Calculated properties

Task: estimate the WC result for Hg3STe2 [P1].
Answer: calculated direct gap Eg,dir 0.584 eV

Task: estimate the DFT (PBEsol) result for MgInSnSb [P4mm] (uniaxially strained by +1.5% along [001]).
Answer: strain energy 0.331 meV/atom and uniaxial stress σ (positive in tension) 0.469 GPa

Q: What does optB86b-vdW give for ScCo2 [Fd-3m]?
A: The magnetic moment per atom is 0.04 μB/atom.

Q: What does DFT (PBEsol) give for YTa7O19 [P-6c2] (biaxial ε∥ = +1.5%, (0001) plane)?
A: The mean atomic volume is 12.5 Å3/atom.

Q: What does MS2 give for PbTiO3 [Amm2]?
A: The reciprocal of the direction-averaged inverse hole effective mass is 0.445 mₑ.

Q: What does HISS give for Y3PdNiCuSi3 [P-6]?
A: The calculated energy band gap is 0.00 eV.

Q: What does HISS give for UAl2 [Fd-3m] (+3% uniaxial strain along [001])?
A: The electronic DOS in a window of about ±0.2 eV centered on the Fermi energy is 0.274 states/eV per atom, the spin polarization near the Fermi level is -33.09 % and the largest local magnetic moment (spin contribution) is 2.524 Bohr magnetons.

Task: estimate the N12 result for Rb2Sn3Te5 [C2/m] (remark: doubtful: it includes the strain energy of another functional's geometry).
Answer: enthalpy of formation -0.47 eV per atom